r2SCAN+rVV10 run on Ca3SbP [Cmcm] finished: hole effective mass along [100] = 0.17 m₀, hole effective mass along [001] = 18 m₀, hole effective mass along b = 21 m₀
r2SCAN meta-GGA run on Na3Al(HPO4)(PO4)(OH) [C2/m] finished: hole mass 8° off [101] = 31 m₀
r2SCAN+U run on FeSe2O5 [Pbcn] finished: hole effective mass along [001] = 28 m₀
r2SCAN+U+rVV10 run on MgFe2I8 [C2/m] finished: hole effective mass along b = 1.4 m₀, hole eff. mass (5° from ab-plane normal) = 3.7 m₀, mh* (5° from a) = 17 m₀
r2SCAN meta-GGA run on K2B4O5(OH)4 [Pbcn] finished: hole effective mass along [100] = 13 m₀, hole effective mass along [001] = 20 m₀, hole effective mass along b = 26 m₀
r2SCAN+U run on CaNi(CO3)2 [R-3] finished: effective hole mass parallel to the ab plane = 1.9 m₀, hole effective mass along [001] = 5.9 m₀
r2SCAN+rVV10 run on C4H5CoN9 [P2_1/c] finished: mh* (5° from a) = 25 m₀
r2SCAN+U+rVV10 run on MnH2I5 [P1] finished: effective hole mass along a direction 5 degrees from the crystallographic b axis = 0.93 m₀, hole mass 19° off [1−11] = 13 m₀
r2SCAN+rVV10 run on PmHBr2 [R3m] finished: effective hole mass parallel to the ab plane = 1.4 m₀, hole effective mass along [001] = 1.1 m₀
r2SCAN+U run on YbMn(PO4)2 [P-1] finished: hole mass 10° off [011] = 2.8 m₀, hole effective mass at 17° from the normal to the bc plane = 6.8 m₀, hole mass 17° off [11−1] = 16 m₀
r2SCAN meta-GGA run on Ac3O4At [P4/mmm] finished: effective hole mass parallel to the ab plane = 1.5 m₀
r2SCAN+U+rVV10 run on (NH4)3Fe(PO3F)2F2 [P2_1/m] finished: hole effective mass along b = 1.4 m₀
r2SCAN meta-GGA run on La4Ga2O9 [P2_1/c] finished: hole effective mass mh* at 28° from [001] = 13 m₀, hole effective mass along b = 16 m₀, hole effective mass at 28° from the normal to the bc plane = 18 m₀
r2SCAN+rVV10 run on Cs2CuPuI6 [C2/m] finished: hole effective mass along [001] = 6.5 m₀, hole effective mass along b = 14 m₀
r2SCAN meta-GGA run on sodium orthotitanate (Na4TiO4) [P-1] finished: hole effective mass at 21° from the normal to the bc plane = 16 m₀, hole mass 21° off [011] = 23 m₀, hole mass 14° off [11−1] = 26 m₀
r2SCAN+U run on BaCo3(P2O7)2 [P2_1/c] finished: hole effective mass along b = 10 m₀, hole mass 7° off [10−1] = 11 m₀, hole mass 7° off [101] = 16 m₀